Relaxed structures from a DFT study of Cu on Zn's site next to Na on Zn's site in ZnO (P63mc)

They can include metastable forms, forms that only their symmetry keeps from distorting, and reference structures, such as a clean host or a free molecule. Many lattices were held, and may come from another functional. Learned potentials proposed many of the starting structures, and made any amorphous part.

A supercell with the defect (1 Cu, 1 Na, 36 O and 34 Zn atoms, charge -1, net moment 1 μB), relaxed in r2SCAN:
72
Lattice="1.6177 -8.4059 -5.2115 -1.6177 8.4059 -5.2115 9.7063 0 -5.2115" pbc="T T T"
O 8.083 -0.93 -13.668
Zn 9.699 -1.857 -13.035
Zn 8.118 0.932 -13.027
O 9.69 -1.868 -11.066
O 4.872 0.927 -11.055
O 8.087 0.92 -11.059
O 8.082 6.537 -11.063
O 8.071 -4.676 -11.05
O 6.473 -1.881 -11.039
O 6.464 3.724 -11.043
Zn 6.445 -3.76 -10.406
Zn 9.687 -3.729 -10.421
Zn 1.615 -0.927 -10.438
Zn 4.851 -0.938 -10.427
Zn 8.087 -0.936 -10.409
Zn 3.254 1.872 -10.421
Zn 6.484 1.858 -10.404
Zn 4.853 4.667 -10.408
Zn 8.081 4.671 -10.429
O 5.127 -6.382 -8.537
O 9.683 -3.75 -8.451
O 1.646 4.634 -8.454
O 8.057 4.696 -8.455
O 8.148 -6.534 -8.449
O 3.235 -3.731 -8.439
O 6.507 -3.673 -8.437
O 1.618 -0.96 -8.444
O 4.855 -0.929 -8.449
O 8.095 -0.913 -8.436
O -0.006 1.889 -8.445
O 3.269 1.876 -8.439
O 6.435 1.863 -8.433
O 4.849 4.667 -8.432
Zn 1.627 0.938 -7.913
Zn 6.534 -7.474 -7.821
Zn 1.596 -4.658 -7.832
Zn 8.076 -4.679 -7.814
Zn 4.885 -4.617 -7.823
Zn 3.241 -1.866 -7.822
Zn 9.723 -1.866 -7.838
Zn 6.482 -1.827 -7.799
Zn 4.84 0.925 -7.77
Zn 8.102 0.968 -7.831
Zn 3.244 3.716 -7.774
Zn 6.471 3.727 -7.816
Zn -0.004 3.757 -7.84
Zn 1.613 6.512 -7.826
Zn 4.866 6.53 -7.803
O 3.253 -1.887 -5.856
O 1.619 0.929 -5.933
O -0.012 3.757 -5.868
O 1.601 -4.653 -5.847
O 4.862 -4.663 -5.846
O 6.477 -1.872 -5.822
O 4.837 0.892 -5.807
O 8.072 0.946 -5.847
O 3.203 3.736 -5.81
O 1.62 6.535 -5.841
O 3.243 -7.459 -5.654
Zn 1.612 -6.53 -5.224
Zn 3.231 -3.747 -5.214
Zn 4.846 -0.956 -5.183
Zn 1.625 -0.933 -5.241
Zn 8.095 -0.918 -5.224
Zn 0.015 1.875 -5.244
Zn 6.436 1.859 -5.207
Zn 1.598 4.67 -5.205
Cu 3.159 1.821 -5.144
O 1.633 -1.097 -3.32
O -0.128 1.967 -3.322
O 4.866 -0.947 -3.208
Na 1.684 0.97 -2.632

A supercell with the defect (1 Cu, 1 Na, 36 O and 34 Zn atoms, charge -1, net moment 1 μB), relaxed in HSE06:
72
Lattice="1.6177 -8.4059 -5.2115 -1.6177 8.4059 -5.2115 9.7063 0 -5.2115" pbc="T T T"
O 8.085 -0.93 -13.666
Zn 9.701 -1.858 -13.033
Zn 8.112 0.932 -13.027
O 9.69 -1.871 -11.065
O 4.862 0.932 -11.056
O 8.08 0.922 -11.059
O 8.086 6.536 -11.059
O 8.068 -4.677 -11.05
O 6.475 -1.873 -11.041
O 6.463 3.726 -11.044
Zn 6.451 -3.747 -10.406
Zn 9.689 -3.731 -10.423
Zn 1.617 -0.925 -10.433
Zn 4.851 -0.934 -10.432
Zn 8.092 -0.933 -10.412
Zn 3.245 1.871 -10.41
Zn 6.478 1.859 -10.409
Zn 4.852 4.666 -10.414
Zn 8.082 4.67 -10.429
O 9.684 -3.754 -8.451
O 4.857 -0.933 -8.451
O 1.643 4.634 -8.455
O 8.055 4.696 -8.453
O 8.14 -6.536 -8.447
O 3.233 -3.733 -8.437
O 6.504 -3.678 -8.435
O 1.621 -0.958 -8.438
O 8.096 -0.916 -8.436
O -0.007 1.884 -8.44
O 3.263 1.874 -8.423
O 6.434 1.864 -8.436
O 4.849 4.669 -8.435
Zn 1.621 0.935 -7.886
Zn 6.519 -7.47 -7.825
Zn 1.594 -4.66 -7.831
Zn 8.077 -4.68 -7.816
Zn 4.882 -4.629 -7.829
Zn 3.243 -1.868 -7.822
Zn 9.724 -1.87 -7.837
Zn 6.484 -1.832 -7.802
Zn 4.844 0.921 -7.78
Zn 8.097 0.964 -7.831
Zn 3.242 3.723 -7.783
Zn 6.469 3.728 -7.818
Zn -0.004 3.753 -7.839
Zn 1.613 6.513 -7.827
Zn 4.866 6.532 -7.806
O 3.255 -1.886 -5.855
O 1.615 0.929 -5.905
O -0.012 3.757 -5.866
O 1.602 -4.656 -5.845
O 4.861 -4.667 -5.847
O 6.48 -1.872 -5.823
O 4.851 0.888 -5.812
O 8.077 0.943 -5.845
O 3.205 3.753 -5.814
O 1.62 6.537 -5.84
O 3.242 -7.46 -5.655
Zn 1.616 -6.532 -5.221
Zn 3.232 -3.747 -5.217
Zn 4.85 -0.96 -5.185
Zn 1.624 -0.935 -5.236
Zn 8.098 -0.921 -5.223
Zn 0.008 1.874 -5.238
Cu 3.214 1.853 -5.179
Zn 6.448 1.859 -5.205
Zn 1.593 4.674 -5.204
O 1.633 -1.102 -3.315
O -0.138 1.968 -3.317
O 3.493 2.016 -3.348
O 4.865 -0.946 -3.208
Na 1.674 0.968 -2.639

A supercell with the defect (1 Cu, 1 Na, 36 O and 34 Zn atoms, charge -1, net moment 1 μB), relaxed in PBEsol:
72
Lattice="1.6177 -8.4059 -5.2115 -1.6177 8.4059 -5.2115 9.7063 0 -5.2115" pbc="T T T"
O 8.081 -0.93 -13.669
Zn 9.698 -1.856 -13.032
Zn 8.117 0.931 -13.027
O 8.072 -4.676 -11.05
O 9.693 -1.866 -11.065
O 4.872 0.927 -11.054
O 8.09 0.921 -11.059
O 8.082 6.538 -11.064
O 6.474 -1.881 -11.041
O 6.465 3.724 -11.044
Zn 6.444 -3.761 -10.408
Zn 9.69 -3.729 -10.423
Zn 1.615 -0.928 -10.434
Zn 4.852 -0.938 -10.427
Zn 8.088 -0.937 -10.41
Zn 3.254 1.873 -10.421
Zn 6.485 1.857 -10.404
Zn 4.855 4.667 -10.408
Zn 8.082 4.672 -10.429
O 8.148 -6.534 -8.451
O 5.134 -6.377 -8.535
O 9.684 -3.754 -8.454
O 1.646 4.63 -8.454
O 8.053 4.699 -8.456
O 3.235 -3.733 -8.438
O 6.51 -3.671 -8.44
O 1.619 -0.962 -8.442
O 4.856 -0.929 -8.45
O 8.097 -0.912 -8.437
O -0.007 1.888 -8.444
O 3.266 1.874 -8.44
O 6.429 1.864 -8.434
O 4.847 4.666 -8.433
Zn 1.627 0.937 -7.912
Zn 6.536 -7.473 -7.819
Zn 1.592 -4.655 -7.834
Zn 8.077 -4.68 -7.814
Zn 4.89 -4.613 -7.822
Zn 3.243 -1.867 -7.821
Zn 9.723 -1.87 -7.839
Zn 6.483 -1.826 -7.799
Zn 4.835 0.926 -7.768
Zn 8.094 0.968 -7.831
Zn 3.244 3.712 -7.771
Zn 6.47 3.728 -7.816
Zn -0.003 3.756 -7.839
Zn 1.613 6.507 -7.827
Zn 4.865 6.529 -7.804
O 3.255 -1.886 -5.855
O 1.621 0.931 -5.933
O -0.011 3.76 -5.868
O 1.603 -4.653 -5.85
O 4.862 -4.662 -5.846
O 6.478 -1.873 -5.823
O 4.838 0.892 -5.808
O 8.073 0.946 -5.848
O 3.203 3.737 -5.811
O 1.619 6.536 -5.842
O 3.242 -7.459 -5.646
Zn 1.613 -6.528 -5.221
Zn 3.233 -3.746 -5.213
Zn 4.848 -0.954 -5.183
Zn 1.63 -0.932 -5.24
Zn 8.095 -0.918 -5.224
Zn 0.016 1.879 -5.244
Zn 6.436 1.858 -5.208
Zn 1.601 4.67 -5.204
Cu 3.152 1.815 -5.141
O 1.633 -1.107 -3.322
O -0.143 1.973 -3.326
O 4.864 -0.946 -3.208
Na 1.678 0.972 -2.636

A supercell with the defect (1 Cu, 1 Na, 36 O and 34 Zn atoms, charge -1, net moment 1 μB), relaxed in RPBE:
72
Lattice="1.6177 -8.4059 -5.2115 -1.6177 8.4059 -5.2115 9.7063 0 -5.2115" pbc="T T T"
O 8.083 -0.932 -13.667
Zn 9.702 -1.857 -13.032
Zn 8.125 0.93 -13.026
O 9.695 -1.865 -11.063
O 4.878 0.923 -11.053
O 8.094 0.919 -11.055
O 8.079 6.536 -11.066
O 8.068 -4.677 -11.047
O 6.474 -1.888 -11.036
O 6.461 3.72 -11.04
Zn 1.614 -0.929 -10.451
Zn 6.436 -3.77 -10.405
Zn 9.684 -3.728 -10.42
Zn 4.853 -0.942 -10.425
Zn 8.086 -0.94 -10.409
Zn 3.26 1.873 -10.437
Zn 6.49 1.854 -10.399
Zn 4.853 4.665 -10.403
Zn 8.079 4.67 -10.43
O 5.128 -6.381 -8.519
O 1.618 -0.964 -8.455
O -0.008 1.894 -8.455
O 3.274 1.878 -8.453
O 1.646 4.635 -8.451
O 8.055 4.694 -8.454
O 8.154 -6.533 -8.449
O 3.232 -3.73 -8.438
O 6.509 -3.667 -8.435
O 9.68 -3.743 -8.449
O 4.855 -0.927 -8.447
O 8.097 -0.909 -8.435
O 6.437 1.859 -8.427
O 4.846 4.662 -8.427
Zn 1.63 0.939 -7.943
Zn 6.542 -7.479 -7.818
Zn 1.596 -4.66 -7.835
Zn 8.074 -4.679 -7.812
Zn 4.884 -4.607 -7.821
Zn 3.24 -1.863 -7.822
Zn 9.728 -1.856 -7.841
Zn 6.483 -1.82 -7.794
Zn 4.836 0.928 -7.763
Zn 8.111 0.971 -7.831
Zn 3.241 3.71 -7.767
Zn 6.471 3.725 -7.813
Zn -0.007 3.76 -7.842
Zn 1.61 6.515 -7.828
Zn 4.868 6.525 -7.8
O 1.616 0.927 -5.961
O 1.597 -4.651 -5.85
O 3.248 -1.885 -5.854
O -0.015 3.754 -5.868
O 4.858 -4.658 -5.845
O 6.476 -1.873 -5.817
O 4.824 0.895 -5.802
O 8.067 0.946 -5.848
O 3.197 3.721 -5.805
O 1.621 6.533 -5.843
O 3.243 -7.458 -5.671
Zn 1.61 -6.529 -5.236
Zn 3.227 -3.746 -5.212
Zn 4.845 -0.957 -5.181
Zn 1.628 -0.922 -5.239
Zn 8.095 -0.917 -5.223
Zn 0.026 1.873 -5.244
Zn 6.428 1.856 -5.207
Zn 1.596 4.667 -5.205
Cu 3.125 1.798 -5.124
O 1.636 -1.067 -3.312
O -0.104 1.956 -3.318
O 4.867 -0.949 -3.205
Na 1.698 0.983 -2.628
